Computed values

1. ZrCu4Al8 [No. 71], neutral Al vacancy (14-fold site), 26-atom host supercell, chemical potentials taken from the elemental phases: HSE (remark: doubtful: it includes the strain energy of another functional's geometry) ΔEf 0.55 eV
2. AuAg2In4 [No. 2]: GGA-PBEsol density of states within about 0.4 eV of the Fermi energy 0.379 states/eV per atom
3. ZrTiSi, (001) film, about 7 Å thick (on the ordered crystal's own axes), with V for the outermost Zr: MS-PBEl (remark: doubtful) total magnetic moment per atom 0.18 Bohr magnetons per atom
4. CsNa2CuS2 [No. 107], neutral S vacancy (site 2 of 2), 30 atoms/cell: DD-RSH-CAM calculated widest DOS gap near the Fermi level EF 3.029 eV, calculated energy gap between occupied and unoccupied states 3.029 eV
5. (11-20)-oriented ScZrCu4Ga2 surface [No. 187], 10.4-Å-thick slab: DFT-LDA (remark: doubtful: it includes the strain energy of another functional's geometry) surface energy γ 2.02 J m⁻²
6. RbK5As2 [P3m1]: r²SCAN length of lattice vector a 5.816 Å, c 10.40 Å
7. V2Si2O7 [No. 227], substitutional F on the O site (next to 4 V), 1-in-28 replacement: r2SCAN+rVV10 cell spin magnetic moment 17 μB, largest local spin magnetic moment μ_spin 1.690 μB
8. (11-20)-oriented CaRhSb2 surface [No. 160], 8.5-Å-thick slab: PET-OMat-S (machine-learned potential) surface energy γ 0.62 J m⁻²
9. LaZnGa3, film with its surfaces parallel to the (100) planes, about 9 Å thick, with indium in place of the outermost gallium: AM05 (remark: doubtful) density of states within about 0.2 eV of the Fermi energy 0.371 states/eV per atom
10. (0 1 0)-oriented TaW3Mo4 surface [No. 71], 4.5-Å-thick slab: r²SCAN work function Φ 4.56 eV
11. Ca2PbSnO6, film with its surfaces parallel to the (010) planes, thickness t ≈ 12 Å (ordered-cell indices): r²SCAN E_vac − E_VBM 6.43 eV
12. YRhAl4Ge2 [No. 166]: PET-OMAD-S (machine-learned potential) (remark: without LO-TO splitting) maximum zone-center phonon frequency (no LO-TO splitting) 306 1/cm